{"compound": "N2SiZn", "space_group": "P3m1", "system": "(11-20)-plane biaxial strain: +2%", "method": "HSE06@PBE", "computed smallest direct gap [eV]": 1.804}
{"compound": "O6Si2Sn", "space_group": "C222", "method": "r²SCAN", "computed smallest direct gap [eV]": 3.949}
{"compound": "MoS2", "system": "2D form", "method": "rSCAN", "computed smallest direct gap [eV]": 1.776}
{"compound": "Cd3Se2Te", "space_group": "Cmc2_1", "method": "HSE06@PBE", "computed smallest direct gap [eV]": 1.456}
{"compound": "ordered W0.5Mo0.5S2", "system": "2D form, uniaxially strained in-plane by +1.5%, normal to a shortest lattice vector", "method": "HSE06@PBE", "computed smallest direct gap [eV]": 2.305}
{"compound": "thenardite (Na2O4S)", "space_group": "Fddd", "system": "uniaxial [100] strain of +3%", "method": "HSE06@PBE", "computed smallest direct gap [eV]": 7.262}
{"compound": "GaN8Sc6Y", "space_group": "C2/m", "method": "r2SCAN+rVV10", "computed smallest direct gap [eV]": 0.689}
{"compound": "Si2N2O", "space_group": "Cmc21", "system": "-1.2% biaxial strain in the (010) plane", "method": "HSE06@PBE", "computed smallest direct gap [eV]": 6.720}